Computed values

With r²SCAN+rVV10, we obtain for Cl₆Na₃Pr (R3) a nearest neighbours (Na–Cl) of 2.73 Å and a nearest neighbours (Pr–Cl) of 2.75 Å.